GaBiS3 (P21/m)
functional: vdW-DF3-opt1
remark: doubtful: it relaxed to a cell whose proportions differ from the given one's by over 8%
heat of formation: -0.5 eV/atom

rhombohedral BCl<sub>2</sub>CsO<sub>3</sub>Zn<sub>2</sub> (R32, rhombohedral)
functional: r²SCAN+D3(BJ)
heat of formation: -2.1 eV/atom

monoclinic Cl<sub>2</sub>HgSb<sub>2</sub>Te<sub>2</sub> (C2/m, monoclinic)
functional: HSE06
theoretical smallest direct gap: 1.052 eV

monoclinic Cd<sub>3</sub>Se<sub>3</sub>TeZn (Pm, monoclinic), biaxial ε<sub>∥</sub> = -1.6%, (010) plane
functional: r2SCAN
average volume per atom: 28 A^3/atom

rhombohedral RaAl<sub>2</sub>Br<sub>6</sub> (radium aluminum bromide) (R3, rhombohedral)
functional: rev-vdW-DF2
average volume per atom: 36 A^3/atom

TiWMoSi6 (Fmm2)
functional: r2SCAN
intrinsic resistivity at 300 K: 20 μΩ·cm

monoclinic As<sub>4</sub>Ge<sub>2</sub>K<sub>3</sub>Rb (Cm, monoclinic)
functional: RS-DDH
theoretical band gap: 1.8 eV

orthorhombic AsBiSb<sub>2</sub>Y<sub>4</sub> (Cmmm, orthorhombic), biaxial ε<sub>∥</sub> = -2.4%, (001) plane
functional: HSE06
average volume per atom: 28 A^3/atom

monoclinic In<sub>3</sub>GaAlAs<sub>5</sub> (indium gallium aluminum arsenide) (Cm, monoclinic)
functional: PBEsol
heat of formation: -0.3 eV/atom

triclinic Br<sub>4</sub>CaCl<sub>2</sub>Li<sub>2</sub>Mg (P1, triclinic)
functional: PBEsol
theoretical smallest direct gap: 4.594 eV

tetragonal MgGeP<sub>2</sub> (magnesium germanium phosphide) (I-42d, tetragonal), +1.6% axial strain in the [001] direction
functional: LDA
strain energy per atom: 0.676 meV/atom
stress along the uniaxial loading direction (positive for tension): 0.664 GPa

rhombohedral SrBi<sub>2</sub>ZrO<sub>6</sub> (strontium bismuth zirconium oxide) (R-3, rhombohedral)
functional: r2SCAN
lowest optical phonon frequency at Γ (imaginary shown as negative): 65.75 cm^-1
mean electronic dielectric constant ε<sub>∞</sub>: 4.715
n<sub>avg</sub> (long-wavelength limit, mean over directions): 2.171
extraordinary minus ordinary refractive index: -0.008